## Nd2Ni4GeP3 in P4mm, #99
DFT (r2SCAN) results
ΔE_f: -0.99 eV/atom

## ScInO3 in R-3, #148
DFT (r2SCAN) results
ΔE_f: -2.82 eV/atom

## Lu2Nb2CN3 in R-3m, #166
DFT-PBE results
ΔE_f: -1.29 eV/atom

## TlAcThN2 in I4mm
DFT (r2SCAN) results
ΔE_f: -1.22 eV/atom

## tetragonal BiOCl
DFT (r2SCAN) results
ΔE_f: -1.41 eV/atom
measured: formation enthalpy -366.9 kJ/mol, or -1.268 eV/atom (298.15 K)

## double perovskite Ca2MgTeO6
DFT (r2SCAN) results
ΔE_f: -2.55 eV/atom

## Zn3(AsO4)2 in P-3, #147
DFT (r2SCAN) results
ΔE_f: -1.49 eV/atom

## half-Heusler LiCdAs in F-43m, #216
r²SCAN+rVV10 results
ΔE_f: -0.57 eV/atom

## BiRhTe in P21/c, #14
r²SCAN+rVV10 results
ΔE_f: -0.42 eV/atom

## SrSiF6 in R-3
DFT (r2SCAN) results
ΔE_f: -3.78 eV/atom

## Li2Al2CO2 in R-3m
DFT (r2SCAN) results
ΔE_f: -1.71 eV/atom

## CsLiCl2 in P4/nmm, #129
DFT (r2SCAN) results
ΔE_f: -2.17 eV/atom

## CsNa3U4Mo2O20 in P-1
r²SCAN+rVV10 results
ΔE_f: -2.82 eV/atom

## Th2Ni2In in P4/mbm
DFT (r2SCAN) results
ΔE_f: -0.53 eV/atom

## Lu2CCl2 in R-3m, #166
r²SCAN+rVV10 results
ΔE_f: -1.88 eV/atom

## LaLuCu4 in P6/mmm
DFT (r2SCAN) results
ΔE_f: -0.23 eV/atom

## AcInTe2 in Fm-3m, #225
r²SCAN+rVV10 results
ΔE_f: -1.18 eV/atom

## LiCl in P63mc, #186
DFT (r2SCAN) results
ΔE_f: -2.07 eV/atom
measured: LiCl (Fm-3m): formation enthalpy -408.6 kJ/mol (298 K)

## Ba2Zn(BO3)2 in R-3m
DFT (r2SCAN) results
ΔE_f: -2.72 eV/atom

## IrCu4Ga in Cmmm, #65
DFT-PBE results
ΔE_f: -0.08 eV/atom

## LiPt in Pm-3m, #221
DFT-PBE results
ΔE_f: -0.48 eV/atom

## K2SiSe3 in C2/m
DFT (r2SCAN) results
ΔE_f: -1.14 eV/atom

## Ba2SmInTe5 in Cmc21, #36
r²SCAN+rVV10 results
ΔE_f: -1.57 eV/atom

## RhSn2 in I4/mcm, #140
DFT (r2SCAN) results
ΔE_f: -0.36 eV/atom

## MgTeO3 in Pnma, #62
r²SCAN+rVV10 results
ΔE_f: -1.92 eV/atom

## Cs2PaF7 in C2/c, #15
DFT (r2SCAN) results
ΔE_f: -3.77 eV/atom

## CaPtBe in P63/mmc, #194
DFT (r2SCAN) results
ΔE_f: -0.74 eV/atom

## KBaPt2 in Pmmn, #59
DFT-PBE results
ΔE_f: -0.46 eV/atom

## Li11Ta3O12F2 in C2/m, #12
r²SCAN+rVV10 results
ΔE_f: -2.81 eV/atom

## PbTi(BO3)2 in R-3, #148
r²SCAN+rVV10 results
ΔE_f: -2.62 eV/atom

## Li2PdCl6 in R-3
vdW-DF-cx results
ΔE_f: -1.17 eV/atom

## BiCuOSe in P4/nmm
r²SCAN+rVV10 results
ΔE_f: -0.76 eV/atom